Calculated properties

Calculations on indium aluminum gallium phosphide (In3AlGa2P6) in C2/m, monoclinic with HSE06 (remark: doubtful: the cell and its end members may not have kept one structure) yield an energy of mixing from InAlP2 and InGaP2 in the R-3m structure of 1.607 meV/atom.

With evGW0@r²SCAN, we obtain for platinum mercury fluoride (PtHgF6) in R-3, rhombohedral a theoretical smallest direct gap of 4.752 eV.